First-principles data

When tetragonal Au8SnSi [P-42m] is calculated with vdW-DF3-opt1 (remark: doubtful: the cell and its end members may not have kept one structure), the mixing energy relative to Au4Si and Au4Sn in the I-42m structure is 8.374 meV per atom.